1. alpha-GaN, tin–manganese complex (Sn(Ga)–Mn(Ga)), charge +1, spin 2, about C1 symmetry, nucleus: Ga with 4 N at 1.94 to 1.95 Å, 3.18 Å from the atom with the most spin: r2SCAN on HSE06 geometries (remark: the sign means little, as η is near 1) quadrupole coupling eQVzz/h of ⁶⁹Ga -4.31 MHz
2. monoclinic Ga₂O₃, magnesium–hafnium complex (Mg(Ga)–Hf(Ga)), charge +1, spin 1/2, on the Ga site with 6 O at a mean 2.00 Å and the Ga site with 6 O at a mean 2.00 Å, about C1 symmetry, nucleus: Ga with 4 O at 1.81 to 1.92 Å, 1.92 Å from the atom with the most spin: r2SCAN on HSE06 geometries quadrupole coupling eQVzz/h of ⁶⁹Ga 29.5 MHz, net spin on the atom (in its Voronoi cell) -0.006 electrons